Simulation summary

Task: estimate the PBEsol on HSE06 geometries result for the F_O-N_O complex in θ-alumina (charge +1, spin 1/2, on the O site with 3 Al at a mean 1.83 Å and the O site with 3 Al at a mean 1.79 Å, about C1 symmetry, nucleus: Al with 3 O at 1.75 to 1.79 Å and 1 N at 1.84 Å, 1.84 Å from the atom with the most spin).
Answer: ²⁷Al quadrupolar coupling constant 5.20 MHz and Voronoi spin population of the atom 0.004 electrons

Task: estimate the rev-vdW-DF2 result for the surface reaction (CH₃)₃CNH₂(ads) + O(ads) → CH₃C(CH₂)(CH₃)NH₂(ads) + OH(ads) on Mo(110) bearing 10.7 preadsorbed O per nm² (cell cross-section 1.12 nm^2) (remark: the layer has a lower arrangement that the search missed; the layer rearranges into a higher form than its reference, and a lower one may exist).
Answer: C-H bond length in the transition state (breaking bond) 1.48 Å, H-O separation at the saddle point for the nascent bond 1.19 Å, ν_imag of the transition state (magnitude, slab frozen) 1226 cm-1, q_Bader(ads) at the TS -0.78 e and ZPVE correction to the forward barrier height -0.16 eV

Q: What does HSE06 hybrid DFT give for V_Ge close to the interface between pseudomorphic Ge and Si(001) (site with 4 bonded Ge neighbours, 8.0 Å into Ge from interface 1) (remark: one site in one model)?
A: The integrated spin density in charge state 0 is 0.00 μ_B and the smallest Ge-Ge interatomic distance across the vacant site (charge state 0) is 2.80 Å.

Task: estimate the HSE06 ΔSCF on r2SCAN+rVV10 geometries result for a Ga atom (in C2H6Ga; bonded to 2 C, and to C of the surface) of reacted GaMe3 (split into C2H6Ga (on C) and CH3 (on Si)) on adsorbate-free 4H-SiC(11-20) surface (adsorption density 0.93 nm⁻²) (remark: its lab check passed, but had no case like this; its calibration, in a metal, may not carry over; other products may be lower).
Answer: Ga 2p3/2 binding energy (referenced to the vacuum level of the adsorbate-free surface, calibrated to one measured line) 1122.68 eV